Computed values

PBE run on InGaSb2 (P3m1) finished: lattice parameter along the a axis = 4.531 Å, cell length c = 7.479 Å, crystal density = 5.345 g/cc, average nearest-neighbor distance = 2.744 Å, minimum distance between any two atoms = 2.703 Å